DFT results

An In atom (bonded to 5 O; 2.76 Å from the defect) at interstitial H (charge -1; as H on metal; nearest metals In at 1.8 Å, In at 1.9 Å, In at 2.8 Å, In at 2.9 Å and In at 3.5 Å) in amorphous In2O3 was studied in DFT (r2SCAN) (remark: not checked against measurements; a learned potential made the glass; usually not the lowest form at this charge; without the cell's charged background, about 0.2 eV higher per unit of positive charge; with the core hole its sign may differ), where its In 1s binding energy shift without final-state effects, relative to the In average in the defect-free film equals 0.26 eV and its initial-state contribution to the In 1s binding energy shift, referenced to the same atom with no defect present equals -0.14 eV.
Within r2SCAN+rVV10, aluminum on the molybdenum site (Al_Mo) in 2H-molybdenum diselenide (space group P6_3/mmc) is found to have a net atomic charge of Al from Bader analysis, defect charge state 0 of 2.25 e, a net atomic charge of Al from Bader analysis, defect charge state -1 of 2.25 e, a net atomic charge of Al from Bader analysis, defect charge state -2 of 2.27 e and a net atomic charge of Al from Bader analysis, defect charge state -3 of 2.28 e.
Within a mean-field microkinetic model on rev-vdW-DF2 (worse than guessing on published processes), thermal ALD of Rh on the Rh(111) surface from alternating pulses of [RhCl(CO)2]2 and H2O (doses: 10 Pa for 2 s then 100 Pa for 10 s, with 5 s purges) (remark: this model missed its lab check; the model has no sink for the precursor's carbon, so any that stays limits growth; no growth of Rh; that may be false, as this functional puts deposition too far uphill) is found to have a net number of Rh atoms deposited per unit area per cycle at 100 °C of 0.00 atoms/nm² and a net number of Rh atoms deposited per unit area per cycle at 200 °C of 0.017 atoms/nm².
the gas-phase reaction ZrCl3(OtBu) → ZrCl3 + OtBu was studied in ωB97M-V//PBE0-D3(BJ) in PySCF (remark: not checked against measurements), where its enthalpy of bond dissociation at 298 K equals 495.7 kJ mol⁻¹.
electron-impact cracking of RhBr4 gas to RhBr3⁺ + Br + 2e⁻ was studied in ωB97M-V//ωB97X-D3(BJ) (remark: not checked against measurements; a ground state's spin is unsure), where its 0 K thermochemical threshold energy equals 11.11 eV.
Within hybrid DFT (HSE06), an iron interstitial defect (Fe_i) in 4H-silicon carbide is found to have a closest iron–silicon distance, charge state +2 of 2.11 angstrom, a closest iron–carbon distance, charge state +1 of 2.07 angstrom, a closest iron–carbon distance, charge state 0 of 1.83 angstrom, a closest iron–carbon distance, charge state -1 of 1.94 angstrom and a closest iron–carbon distance, charge state -2 of 2.01 angstrom.
The reaction Cu* + 2 Cl* + 2 CH3CN(g) → Cu vacancy + CuCl2(CH3CN)2(g) at a top Cu atom (originally bonded to 4 Cl) on CuCl2(001) (1.67 nm² cell) was studied in RPBE//r2SCAN+rVV10 (remark: not checked against measurements; a lower magnetic state may exist; its electronic state is in doubt), where its overall ΔE per removed atom equals 0.66 eV.
The reaction MoO2Br2 → MoO2* + Br* + Br* (in which further bonds part too) on pristine C54-TiSi2(001) (slab cell with a surface area of 1.57 nm²) was studied in r2SCAN+rVV10 (remark: not checked against measurements; other bonds change too; the slab has a lower form), where its energy of the adsorbed products relative to the separated reactants equals -6.38 eV.
the second transition state in the aqueous cleavage of the Ge-H bond of Ge(GeH3)2F-H (a cluster model of germanium) by water (3 further explicit waters, in pure water, associative path; at this point: Ge-H breaks and 4 H transfers) was studied in B3LYP-D4/C-PCM, where its Ge–H distance to the leaving group equals 1.821 angstrom and its absolute value of the imaginary frequency equals 959 cm⁻¹.
Al in place of one Ti atom 1.1 Å below the Si/Ti-terminated Ti5Si3(0001) surface was studied in rev-vdW-DF2, where its Al height above the topmost atoms of the clean surface equals -0.99 angstrom, its Al displacement from the ideal lattice site equals 0.14 angstrom, its distance from the aluminum atom to its nearest silicon neighbor equals 2.54 angstrom, its distance from the aluminum atom to its nearest titanium neighbor equals 2.81 angstrom, its Bader charge on Al equals 1.45 e and its largest shift in a host atom's position equals 0.05 angstrom.
gaseous TaCl3(NH2) (name: amidotrichlorotantalum) was studied in ωB97X-D3(BJ), where its ZPVE equals 0.778 eV, its lowest harmonic vibrational frequency equals 65 cm⁻¹ and its highest ν_harm equals 3632 cm⁻¹.
Within RPBE//rev-vdW-DF2, SiCl adsorbed on Mo(110) (lateral cell area: 1.12 nm²) is found to have an adlayer energy of formation normalized per adsorbate, 3.6 adsorbates per nm², reference gases SiH4, HCl and H2 of -2.07 eV, an adlayer energy of formation normalized per adsorbate, 5.3 adsorbates per nm², reference gases SiH4, HCl and H2 of -1.95 eV, an adlayer energy of formation normalized per adsorbate, 7.1 adsorbates per nm², reference gases SiH4, HCl and H2 of -1.87 eV, an adlayer energy of formation normalized per adsorbate, 8.9 adsorbates per nm², reference gases SiH4, HCl and H2 of -1.57 eV and an adlayer energy of formation normalized per adsorbate, 10.7 adsorbates per nm², reference gases SiH4, HCl and H2 of -1.34 eV.
A carbon–carbon defect pair (C_i–C_Si) in silicon (Si) (charge -1, spin 1/2, about C2v symmetry, nucleus: Si with 4 Si at 2.34 to 2.35 Å, 4.43 Å from the atom with the most spin, mean of 4 alike) was studied in DD-PBE0 on HSE06 geometries (remark: the isotropic part lacks core polarization), where its isotropic HFCC of ²⁹Si equals -5.97 MHz and its axial spin-dipolar term b of the ²⁹Si A-tensor (A∥ = a_iso + 2b) equals -1.39 MHz.
Within HSE06 on r2SCAN geometries, Sn-doped SiGe (F-43m, 3.7×10²⁰ cm⁻³, 1.56% of Ge sites substituted) (ordered alloy, periodic dopants in charge state q = 0, undoped lattice parameters from r2SCAN, w/o SOC) (remark: this method missed its lab check) is found to have a theoretical ΔEg on doping (host-like band edges) of -0.012 eV.
Within DFT-PBEsol, the perovskite polymorph of NdScO3 (Pnma symmetry, zero-stress reference cell, pseudo-cubic basis c ≥ b ≥ a, single domain, fixed-cell response at 0 K) (remark: not checked against measurements) is found to have an effective dielectric constant along the a axis over a ±1 MV/cm field range of 25.3, an induced polarization along the a axis at E = 1 MV/cm of 2.15 μC cm⁻² and a volumetric energy density on charging to 1 MV cm⁻¹ along a of 1.08 J/cm³.
Within DFT-PBEsol, a 3-atom Ag cluster on bare cubic TaN(100), distorted (lowest form found, unreacted with the surface) (remark: the same calculation in r2SCAN+rVV10 missed its lab check; a soft, vacancy-free slab, unlike the real crystal) is found to have a cluster binding energy per atom vs. separated adatoms on the surface (positive = bound) of 0.32 eV, an adatom detachment energy (one atom, final state an isolated adatom) of 0.55 eV, a formation energy per atom with respect to bulk metal of 0.84 eV and a cluster binding energy per atom with respect to atoms in vacuum (> 0 if bound) of 2.25 eV.
Within ωB97X-D3(BJ), the gas-phase silylation Ni(acac)2 + SiH4 → Ni(SiH3)(acac) + Hacac (Hacac: acetylacetone (enol), acac: acetylacetonate) is found to have a Ni-Si distance (new bond, first product) of 2.33 angstrom, a Mayer bond index for the Ni-Si bond formed in the first product of 0.97, a partial atomic charge (Hirshfeld) on Ni in product 1 of 0.29 e, a new H–O bond length in the second product of 1.01 angstrom and a MBO of the newly formed H–O bond in product 2 of 0.86.
Within r2SCAN on r2SCAN+rVV10 geometries, the adsorbed product of the step O-H* + HfI4 → O-HfI3* + HI on hydroxylated monoclinic HfO2(-111) surface (2.3 terminal OH/nm², 2.3 bridging OH/nm²) (adsorbate coverage of 0.76 per nm²) (remark: the product may have lower forms) is found to have a vacuum-level shift upon adsorption (vs. the adsorbate-free surface) of 1.00 eV.
the H interstitial near the interface between HfO2/SiO2 and Si0.5Ge0.5(001) strained to Si (6.7 Å into the Si0.5Ge0.5 from interface 1, the upper (001) face of Si0.5Ge0.5 against SiO2, bonded to 1 Ge + 1 Si at charge +1, bonded to 1 Si at charge -1) was studied in HISS (remark: one site in one model; shallow levels aren't counted; includes a wider rearrangement of the stack; its depth differs with its charge), where its stable charge state at the VBM of Si0.5Ge0.5 equals 1 e and its charge state with the lowest formation energy for EF at the CBM of Si0.5Ge0.5 equals -1 e.
Va_La-mediated Zr_La diffusion in A-lanthanum oxide (path: the lowest for long-range travel within one plane, charge -2) was studied in DFT (r2SCAN) (remark: not checked against measurements), where its migration barrier equals 1.81 eV.
An O atom (bonded to 1 In and 2 Zn; 2.53 Å from the defect) at interstitial H (charge -1; as a hydroxyl; nearest metals Zn at 2.4 Å, Ga at 2.6 Å, In at 2.6 Å, In at 2.9 Å and Zn at 3.2 Å) in amorphous InGaZnO4 was studied in DFT (r2SCAN) (remark: not checked against measurements; a learned potential made the glass; it may ionize in a larger cell; metals trap two of the electrons, and in HSE06 such forms are almost never as stable as charge +1; includes a lasting rearrangement of the glass; without the cell's charged background, about 0.2 eV higher per unit of positive charge; with the core hole its sign may differ), where its O 1s binding energy shift without final-state effects, relative to the O average in the defect-free film equals -0.70 eV and its initial-state contribution to the O 1s binding energy shift, referenced to the same atom with no defect present equals 0.06 eV.
Within ωB97M-V//ωB97X-D3(BJ), gaseous PdCl2 (name: palladium dichloride) is found to have a contribution of chlorine 3p atomic orbitals to the molecular orbital that loses an electron on vertical ionization of 72 %, a contribution of palladium 4d atomic orbitals to the molecular orbital that loses an electron on vertical ionization of 27 % and an rms radius of the hole orbital for vertical ionization of 2.1 angstrom.
Within r2SCAN+rVV10, a loss peak (mostly the O-H stretch of weakly hydrogen-bonded OH bonded to Si) in the infrared difference spectrum (after less before, reacting groups only, field normal to the surface, 20 cm-1 line width) of the step O-H* + InMe3 → O-InMe2* + CH4 on SiO2(101) (α-cristobalite, 4.9 single silanols/nm²) (A_cell = 1.6 nm²) (remark: not checked against measurements; the product may have lower forms) is found to have an IR intensity loss per cell (equivalent single line of the same peak height) of 18 km/mol.
Within hybrid DFT (HSE06), a Si atom (bonded to 4 O at 1.61 to 1.64 Å; 2.9 Å into the amorphous SiO2 from the Si/SiO2 interface at the channel's upper face) in a stack of Hf0.5Zr0.5O2/SiO2 bilayer on (001) silicon (remark: one small model of the interface) is found to have a ground-state IAO charge of Si of 1.82 e.
Within rev-vdW-DF2, the reaction C6H6* → cyclo[CCHCHCHCHCH]* + H* on Si-terminated tetragonal MoSi2(112) (remark: not checked against measurements) is found to have an energy of reaction with all species adsorbed separately of -0.31 eV.
Within r2SCAN+rVV10 on rescaled rev-vdW-DF2 geometries, H diffusion into the Al-terminated RuAl(100) surface (9.8 hydrogen adatoms per square nanometer (7 per cell), all left on the surface but the most weakly bound, which moves from its best surface site to its best buried site no deeper than 2.15 Å) (remark: not checked against measurements) is found to have a zero-point-exclusive overall barrier height of 1.09 eV.
Within LAK on r2SCAN geometries, an O atom (bonded to 3 Ga; 2.93 Å from the defect) at an O vacancy (charge +2; the missing O was bonded to 1 In and 2 Ga; nearest metals Ga at 2.3 Å, Ga at 2.3 Å, Ga at 2.6 Å, Ga at 2.8 Å and In at 3.1 Å) in amorphous In-Ga-O with In:Ga = 1:1 (remark: such values missed their lab check; a learned potential made the glass) is found to have a ¹⁷O quadrupole coupling constant (C_Q) of 6.17 MHz.
a single gas-phase pair of neutral F and Se atoms (state: lowest found, energy reference: free atoms) was studied in scalar-relativistic LDA (remark: not checked against measurements), where its interatomic potential at 0.45 Å equals 841.6 eV, its interatomic potential at 0.5 Å equals 618.5 eV, its interatomic potential at 0.6 Å equals 356.0 eV, its interatomic potential at 0.7 Å equals 212.1 eV, its interatomic potential at 0.8 Å equals 122.7 eV and its interatomic potential at 0.9 Å equals 68.59 eV.
6.25 cat.% Ge-doped tetragonal ZrO2 (P42/nmc), dopants filling adjacent cation planes in turn normal to the polar-phase c axis (relaxed lattice, Zr30Ge2O64 simulation cell) was studied in r2SCAN+rVV10, where its average Born effective charge of Ge equals 3.90 e, its average Born effective charge of Zr equals 5.43 e and its average Born effective charge of O equals -2.67 e.
Within detailed balance with unit sticking on optB88-vdW//rev-vdW-DF2, Al/Rh-terminated RhAl(110) with adsorbed CH3CHO (remark: the same calculation in rev-vdW-DF2 missed its lab check on binding energies) is found to have a log10(k_des/s⁻¹) at 200 °C of 7.3, a log10(k_des/s⁻¹) at 300 °C of 9.1 and a log10(k_des/s⁻¹) at 400 °C of 10.4.
Within TASK on r2SCAN+rVV10 geometries, a shorted capacitor of tetragonal (P4mm) BaTiO3 (001) between SrO-ended SrRuO3(001) electrodes (17 cation planes thick, ending in TiO2, cubic perovskite SrRuO3 strained to fit the film, abrupt single-domain model, with Zr in place of all the outermost cations at its top interface, at the top electrode) (remark: the same calculation in r2SCAN+rVV10 missed its lab check; a band edge is near the Fermi level in r2SCAN+rVV10, so carriers may spill into the film; includes any change in the interface's bonding) is found to have an n-type SBH difference between polarization states (away from minus toward the electrode) of 0.26 eV.
SiH3Cl adsorbed on amorphous Si3N4 with 4.3 NH2 and 4.3 NH per nm² (1.16 nm² cell, gas at 10 Pa) was studied in transition-state theory on ωB97M-V//r2SCAN+rVV10 (remark: not checked against measurements; one patch of a glass that a learned potential made; the slab has a lower form), where its lg θeq for molecular adsorption at 250 °C, with no reactions considered equals -5.3.